When Zr₈FeNiCo₂ [P422] is calculated with EAM (force field) (remark: doubtful: it relaxed to a cell whose proportions differ from the given one's by over 8%), the S-wave velocity of the polycrystalline material is 2.255 km/s and the θD from elastic constants is 288.4 K.